First-principles data

r2SCAN+D3(BJ) run on alpha-PtO2 (P-3m1), nanosheet, 4 layers finished: electron affinity = 5.57 eV
DFT-PBEsol run on ordered In0.5Ga0.5N (P3m1), (11-20)-oriented surface, 6.7 Å film finished: electron affinity = 4.61 eV
DFT-HSE06 run on Sb2SeTe2 (Pm), (010)-oriented surface, 14.7 Å film finished: electron affinity = 4.47 eV
r2SCAN+rVV10 run on SnO (Pmn2_1), nanosheet, 1 layer finished: electron affinity = 2.83 eV [experiment: SnO (P4/nmm): electron affinity 3.8 eV (printed film about 4 nm thick, UPS)]